First-principles data

indium sulfide In2S3 in R-3c, -1% biaxial strain in the (11-20) plane
functional: TASK
theoretical minimum direct energy gap: 2.067 eV
measured: unstrained In2S3 (β, I41/amd): smallest direct gap 2.03 eV (300 K, optical)

intermetallic Mg3Sc2Os in P4/mmm
functional: WC
density of states N(E) averaged over approximately E_F ± 0.2 eV: 0.420 states/eV per atom

strontium palladium antimonide SrPdSb in P6_3/mmc
functional: HSE03+SOC
theoretical band gap E_g: 0.00 eV

intermetallic Hf2Pd3PtAu2 in C222
functional: PET-OMAD-S (machine-learned potential)
heat of formation: -0.80 eV per atom

Be4S3O in P-43m
functional: DFT (PBEsol)
volume per atom: 12.1 Å^3/atom

intermetallic Cr5Al in P4/mmm
functional: HSE06 hybrid DFT
remark: doubtful
density of states N(E) averaged over approximately E_F ± 0.2 eV: 0.141 states/eV per atom
DOS spin polarization near E_F: -15.37 %
largest local magnetic moment (spin contribution): 3.225 μB

barium hafnium tin oxide Ba4Hf3SnO12 in P4/mmm
functional: DFT (PBEsol)
remark: doubtful: two programs disagree under PBEsol
static dielectric constant κ: 37.8

ordered PtSe0.5S0.5 in Fmmm, -1.5% uniaxial strain along [100]
functional: HSE06 hybrid DFT
remark: without LO-TO splitting
highest Γ-point phonon frequency: 408 cm^-1